Calculated properties

Within DFT (r2SCAN), the Bi_In defect in zinc-blende InP (spin-polarized, total moment 1 μB at charge state +1 and 0 μB at charge state 0) (remark: such energies were too low in their lab check) is found to have a vertical emission energy if radiative (electron capture at charge +1) of 0.38 eV, a vertical photoionization energy (electron release from charge 0) of 0.66 eV, a vertical emission energy if radiative (hole capture at charge 0) of 0.37 eV and a vertical photoionization energy (hole release from charge +1) of 0.65 eV. The Cu_Mg defect in B1 MgO (charge +1, spin 1, about Oh symmetry, nucleus: Cu with 6 O at 2.03 Å, part of the defect and with the most spin) was studied in DD-PBE0 on HSE06 geometries (remark: transition-metal guests' couplings missed their lab check; the orbital term is left out, and may be large), where its axial ⁶³Cu hyperfine coupling b (A∥ = a + 2b) equals 0.00 MHz. Within DD-PBE0 on HSE06 geometries, the Ge_In–Mg_In center in bixbyite In2O3 in Ia-3, no. 206 (charge +1, spin 1/2, on the In site with 6 O at a mean 2.18 Å and the In site with 6 O at a mean 2.19 Å, about C1 symmetry, nucleus: In with 6 O at 2.16 to 2.32 Å, 2.32 Å from the atom with the most spin) (remark: a lower, rearranged state exists; the isotropic part lacks core polarization) is found to have an isotropic ¹¹⁵In hyperfine coupling a of -54.5 MHz and an axial ¹¹⁵In hyperfine coupling b (A∥ = a + 2b) of -2.05 MHz. an α-In2Se3-type monolayer of AlInS3 (S-Al-S-In-S from the bottom) (polar form with its fourfold metal at the bottom, uniform polarization reversal at fixed lattice) was studied in HSE06 on r2SCAN+rVV10 geometries (remark: not checked against measurements; not at this method's own saddle), where its switching barrier (from the polar form) equals 277.71 meV per 5-atom cell. Within DFT (r2SCAN), bismuth-doped GaSb (F-43m) with a dopant concentration of 5.5×10²⁰ atoms/cm³ (3.12% of the antimony replaced) (neutral dopants in a periodic supercell, lattice constants fixed at the undoped r2SCAN+rVV10 values, without SOC) (remark: the same calculation in HSE06 missed its lab check) is found to have a calculated change in the band gap on doping (between the host-like band edges) of -0.044 eV. Within rev-vdW-DF2, the reaction TaBr5* + Al* → TaBr4* + AlBr* on Al-terminated Al3Ta(110) precovered with 17.2 Al per nm² (in-plane cell area 1.4 nm²) (remark: the saddle has no imaginary mode on a rigid slab) is found to have a Ta-Br distance in the transition state (breaking bond) of 3.82 Å, a Br-Al distance in the transition state (forming bond) of 3.30 Å, a net Bader charge on the adsorbate in the transition state of -2.33 e and a zero-point correction to the forward barrier of 0.00 eV. Within r2SCAN-D4/SMD//B3LYP-D4 with 12 explicit outer waters, the aqueous half-reaction [TeOF4(OH)]⁻ + 2 H⁺ + 2 e⁻ ⇌ [TeF4(OH)]⁻ + H2O (remark: the method's mean absolute error on like measurements is 0.30 V) is found to have a standard reduction potential vs SHE of 1.15 V. An N atom (bonded to C and W) of intact adsorbed W(NtBu)2(NMe2)2 on bare Ir(111) slab (θ = 0.63 nm⁻²) was studied in r2SCAN ΔSCF on r2SCAN+rVV10 geometries (remark: its lab check passed, but had no case like this; a charge-transfer final state, so the main line may lie higher), where its core-level N 1s binding energy (from the Fermi level, calibrated to one measured line) equals 396.63 eV.